compound; symmetry; system; theory; remark; result
cubic hafnium(IV) nitride; -; copper dopant on a hafnium site, 1 in 12; HSE06; doubtful: a missing or small moment may come from starting with too little spin, or none; computed gap between filled and empty levels 0.000 eV
InCdAsS; R3m; -; PET-MAD-S 1.6+D3(BJ) (machine-learned potential); -; volume 27 Å³/atom
Sr₂Cu₃Al₆ intermetallic; -; film, in (101̄0) orientation,, about 13 Å thick (on the ordered crystal's own axes); LDA; -; density of states within about 0.2 eV of the Fermi level 0.383 states/eV per atom
TiIr₂Ga intermetallic; P4/mmm; tin dopant on a gallium site, 1 in 8; r2SCAN; -; substitution energy 1.2 eV
Ta₂RuNiSn₂ intermetallic; I4̄2d; osmium dopant on a ruthenium site, 1 in 4; PET-OMat-S (machine-learned potential); -; substitution energy 0.2 eV
Co₂Cu₅Al intermetallic; Pmm2; -; BEEF-vdW; -; "density of states within about 0.4 eV of the Fermi level 0.765 states/eV per atom; spin polarisation near the Fermi level -53.23 %; largest spin moment on one atom 1.412 μB"
Ti₄SiC₂Sb; P6̄m2; -; HSE06; -; computed band gap 0.0 eV
TiCaGe₂O₇; C2; fluorine dopant on an oxygen site (site 2 of 4), 1 in 21; PBEsol; -; "net spin moment of the cell 1 μB; largest spin moment on one atom 0.353 μB"
Pd₂Au₂Bi intermetallic; P4/mbm; -; LDA; -; density of states within about 0.2 eV of the Fermi level 0.480 states/eV per atom
Ag₃Cu₇ intermetallic; P4mm; (110) face, 7.7 Å film; BEEF-vdW; -; work function 4.6 eV
palladium zirconium tungsten selenide PdZrWSe₆; -; antimony dopant on a selenium site (site 4 of 6) in a sheet, 1 in 18; r2SCAN; -; "lattice constant a 3.441 Å; lattice constant b 19.06 Å; height between the outermost atoms 4.281 Å; change in area per atom 0.200 %"
yttrium zirconium tantalum nitride Y₃Zr₃TaN₈; R3̄m; niobium dopant on a zirconium site, 1 in 12; r2SCAN; -; density of states within about 0.4 eV of the Fermi level 0.166 states/eV per atom
Sr2PbF6; Immm; -; MGGAC; -; hole mass (harmonic mean over directions) 3.061 m_e
Hf₂Au₃Cu intermetallic; P4mm; -; PBEsol; -; "elastic constant C33 289.9 GPa; elastic constant C44 63.51 GPa; Poisson's ratio (Hill average) 0.392"
Sr₂ZnPBi; P2₁/m; -; N12; -; bulk modulus 33 GPa
sodium iridium lead oxide NaIrPb₂O₆; R3; vanadium dopant on a lead site (site 1 of 2), 1 in 6; optB86b-vdW; -; density of states within about 0.4 eV of the Fermi level 0.442 states/eV per atom